Calculated properties

Mg₁₄ZnBi [No. 187] by r2SCAN → avg. Bader charge (Zn) -2.58 e, avg. Bader charge (Bi) -2.59 e
PdAu₄In₂ [No. 65] by r2SCAN → avg. Bader charge (Pd) -0.24 e, avg. Bader charge (Au) -0.37 e, avg. Bader charge (In) 0.86 e
TaRhCuGa [No. 216] by r2SCAN → avg. Bader charge (Ta) 1.31 e, avg. Bader charge (Rh) -1.24 e, avg. Bader charge (Cu) -0.24 e, avg. Bader charge (Ga) 0.17 e
ReTcO₆ [No. 225] by r2SCAN → avg. Bader charge (Re) 3.04 e, avg. Bader charge (Tc) 2.60 e, avg. Bader charge (O) -0.94 e